- Ba3VO5 [#140]: HSE12 (remark: doubtful) calculated max. energy gap near EF 3.064 eV
- BaZn2 [Imma]: AM05 D(E) averaged from about 0.2 eV below to about 0.2 eV above EF 0.607 states/eV per atom